DFT results

| Crystal | Space group | Functional | Result |
|---|---|---|---|
| Ba3Sb2O6 | P-1 | r2SCAN meta-GGA | depth of the self-trapped hole's level 1.31 eV; hole self-trapping energy 0.614 eV |
| KGaSi₂S₆ | P1 | r2SCAN meta-GGA | depth of the self-trapped hole's level 1.21 eV; hole self-trapping energy 0.40 eV |
| Hf₃SnO₈ | P2 | r2SCAN meta-GGA | depth of the self-trapped hole's level 1.98 eV; hole self-trapping energy 0.74 eV; depth of the level of a hole self-trapped on O 1.98 eV |
| BaY₂O₄ | Pnma | r2SCAN meta-GGA | depth of the self-trapped hole's level 1.60 eV; hole self-trapping energy 0.464 eV |
| C6O3N6 | P21 | r²SCAN+rVV10 | depth of the self-trapped hole's level 0.40 eV; hole self-trapping energy 0.143 eV |
| Ba3Al3N5 | P-1 | r2SCAN meta-GGA | depth of the self-trapped hole's level 1.01 eV; hole self-trapping energy 0.297 eV |
| BaC2O2N2 | R-3c | r²SCAN+rVV10 | depth of the self-trapped hole's level 2.13 eV; hole self-trapping energy 0.862 eV |
| Al2Se3 | Cc | r2SCAN meta-GGA | depth of the self-trapped hole's level 0.50 eV; hole self-trapping energy 0.08 eV |
| In₂(CN₂)₃ | R3̄c | r²SCAN+rVV10 | depth of the self-trapped hole's level 0.89 eV; hole self-trapping energy 0.224 eV |
| Li₂BeGeO₄ | I4̄ | r2SCAN meta-GGA | depth of the self-trapped hole's level 2.33 eV; hole self-trapping energy 0.82 eV |
| BiZrO₄ | P1̄ | r2SCAN meta-GGA | depth of the self-trapped hole's level 1.06 eV; hole self-trapping energy 0.438 eV |
| CsBC2F8 | P21/m | r2SCAN meta-GGA | depth of the self-trapped hole's level 4.25 eV; hole self-trapping energy 1.668 eV |